Calculated properties

hybrid DFT (HSE06) gives a defect pair of a H interstitial defect and a F-on-O substitution (H_i–F_O) in monoclinic zirconium(IV) oxide (P2_1/c) (charge +1, spin 1/2, on the O site with 3 Zr at a mean 2.09 Å, about C1 symmetry, nucleus: Zr with 6 O at 2.11 to 2.21 Å and 1 F at 2.23 Å, with the most spin) (remark: hardly checked against measurements for such a metal; this charge is never the stable one; the orbital term is left out, and may be large; the isotropic part lacks core polarization) an axial ⁹¹Zr hyperfine coupling b (A∥ = a + 2b) of -13.7 MHz.